First-principles data

[DFT-r2SCAN] NbAl3 (I4/mmm), D022 structure, under a constant hydrostatic tension of 2 GPa, in tension along [100], other stresses relaxed, stress and strain counted from the hydrostatic state: Nb-Al bond length (most elongated bond of this type) under a tensile strain of 0% = 2.889 angstrom, Nb-Al bond length (most elongated bond of this type) under a tensile strain of 1% = 2.902 angstrom, Nb-Al bond length (most elongated bond of this type) under a tensile strain of 2.5% = 2.922 angstrom, Nb-Al bond length (most elongated bond of this type) under a tensile strain of 5% = 2.956 angstrom, Nb-Al bond length (most elongated bond of this type) under a tensile strain of 7.5% = 2.993 angstrom, Nb-Al bond length (most elongated bond of this type) under a tensile strain of 10% = 3.031 angstrom